{"formula": "monoclinic Na₂BiNpSe₄", "sg": "P2/m, no. 10", "xc": "r²SCAN+rVV10", "VB1–VB2 splitting in the spin channel of the VBM [eV]": 0.08}
{"formula": "triclinic MnPF", "sg": "P1̄, no. 2", "xc": "r2SCAN meta-GGA", "VB1–VB2 splitting in the spin channel of the VBM [eV]": 1.07}
{"formula": "K3CuPd2F9", "sg": "C2/m", "xc": "r2SCAN meta-GGA", "VB1–VB2 splitting in the spin channel of the VBM [eV]": 0.08}
{"formula": "monoclinic Rb₂Y₂NpSe₆", "sg": "C2/m, no. 12", "xc": "r²SCAN+rVV10", "VB1–VB2 splitting in the spin channel of the VBM [eV]": 0.03}
{"formula": "triclinic Na₃Ni₅O₁₀", "sg": "P1̄, no. 2", "xc": "r²SCAN+U", "VB1–VB2 splitting in the spin channel of the VBM [eV]": 0.07}
{"formula": "Rb3Fe2I8", "sg": "P1", "xc": "r²SCAN+U+rVV10", "VB1–VB2 splitting in the spin channel of the VBM [eV]": 0.10}
{"formula": "monoclinic TlMnO₃", "sg": "C2/c, no. 15", "xc": "r²SCAN+U", "VB1–VB2 splitting in the spin channel of the VBM [eV]": 0.30}
{"formula": "monoclinic EuH₂P₂O₇", "sg": "C2/c, no. 15", "xc": "r2SCAN meta-GGA", "VB1–VB2 splitting in the spin channel of the VBM [eV]": 0.00}
{"formula": "Ca5MnP4", "sg": "Cm", "xc": "r2SCAN meta-GGA", "VB1–VB2 splitting in the spin channel of the VBM [eV]": 0.04}
{"formula": "monoclinic CuGeTeO₆", "sg": "C2/c, no. 15", "xc": "r2SCAN meta-GGA", "VB1–VB2 splitting in the spin channel of the VBM [eV]": 0.00}
{"formula": "monoclinic K₂Sm₂PaSe₆", "sg": "C2/m, no. 12", "xc": "r²SCAN+rVV10", "VB1–VB2 splitting in the spin channel of the VBM [eV]": 1.81, "ΔE to VB top of opposite spin [eV]": 1.75}
{"formula": "FeI2Br", "sg": "Imm2", "xc": "r²SCAN+U+rVV10", "VB1–VB2 splitting in the spin channel of the VBM [eV]": 0.30}
{"formula": "Mn4OF6", "sg": "P42/nmc", "xc": "r²SCAN+U", "VB1–VB2 splitting in the spin channel of the VBM [eV]": 0.05}
{"formula": "trigonal CrTiTaO₆", "sg": "P3̄1c, no. 163", "xc": "r²SCAN+U", "VB1–VB2 splitting in the spin channel of the VBM [eV]": 0.07}
{"formula": "monoclinic SrAgF₄", "sg": "C2/m, no. 12", "xc": "r2SCAN meta-GGA", "VB1–VB2 splitting in the spin channel of the VBM [eV]": 0.45}
{"formula": "orthorhombic La₃PuO₈", "sg": "Cmcm, no. 63", "xc": "r2SCAN meta-GGA", "VB1–VB2 splitting in the spin channel of the VBM [eV]": 0.00}
{"formula": "tetragonal SrFeSi₄O₁₀", "sg": "P4/ncc, no. 130", "xc": "r²SCAN+U", "VB1–VB2 splitting in the spin channel of the VBM [eV]": 0.00, "ΔE to VB top of opposite spin [eV]": 0.29}
{"formula": "Rb3Ba2UTe6", "sg": "C2/m", "xc": "r²SCAN+rVV10", "VB1–VB2 splitting in the spin channel of the VBM [eV]": 0.01}
{"formula": "trigonal CoPdTeO₆", "sg": "P3̄1c, no. 163", "xc": "r²SCAN+U", "VB1–VB2 splitting in the spin channel of the VBM [eV]": 0.01}
{"formula": "monoclinic Tl₂TcI₂Cl₄", "sg": "C2/m, no. 12", "xc": "r²SCAN+rVV10", "VB1–VB2 splitting in the spin channel of the VBM [eV]": 0.01}
{"formula": "monoclinic KCmW₂O₈", "sg": "C2/c, no. 15", "xc": "r2SCAN meta-GGA", "VB1–VB2 splitting in the spin channel of the VBM [eV]": 0.00}
{"formula": "trigonal LiBiMnCl₆", "sg": "P3̄1c, no. 163", "xc": "r²SCAN+U+rVV10", "VB1–VB2 splitting in the spin channel of the VBM [eV]": 0.00}
{"formula": "trigonal NaCeMgCl₆", "sg": "P3̄1c, no. 163", "xc": "r²SCAN+U", "VB1–VB2 splitting in the spin channel of the VBM [eV]": 0.00, "ΔE to VB top of opposite spin [eV]": 1.90}
{"formula": "cubic Cs₄Mn₃SnCl₁₂", "sg": "Im3̄m, no. 229", "xc": "r²SCAN+U+rVV10", "VB1–VB2 splitting in the spin channel of the VBM [eV]": 0.72}
{"formula": "cubic Cs₂CaVCl₆", "sg": "Fm3̄m, no. 225", "xc": "r²SCAN+U+rVV10", "VB1–VB2 splitting in the spin channel of the VBM [eV]": 0.00}
{"formula": "triclinic Sr₂NiIrO₆", "sg": "P1, no. 1", "xc": "r²SCAN+U", "VB1–VB2 splitting in the spin channel of the VBM [eV]": 0.01}
{"formula": "rhombohedral TlCeIn₂Br₆", "sg": "R3, no. 146", "xc": "r²SCAN+U", "VB1–VB2 splitting in the spin channel of the VBM [eV]": 0.24, "ΔE to VB top of opposite spin [eV]": 0.23}
{"formula": "orthorhombic Ag₂Cr₃NbS₈", "sg": "P222₁, no. 17", "xc": "r2SCAN meta-GGA", "VB1–VB2 splitting in the spin channel of the VBM [eV]": 0.04}
{"formula": "monoclinic Sr₃AcV₂O₈", "sg": "C2, no. 5", "xc": "r²SCAN+U", "VB1–VB2 splitting in the spin channel of the VBM [eV]": 0.55}
{"formula": "orthorhombic BaNiPaS₃", "sg": "Cmcm, no. 63", "xc": "r2SCAN meta-GGA", "VB1–VB2 splitting in the spin channel of the VBM [eV]": 0.00}
{"formula": "rhombohedral RbBe₂UCl₈", "sg": "R3̄, no. 148", "xc": "r²SCAN+U", "VB1–VB2 splitting in the spin channel of the VBM [eV]": 0.00, "ΔE to VB top of opposite spin [eV]": 1.86}
{"formula": "monoclinic Li₂Mn₂Br₇", "sg": "C2/m, no. 12", "xc": "r²SCAN+U+rVV10", "VB1–VB2 splitting in the spin channel of the VBM [eV]": 0.06}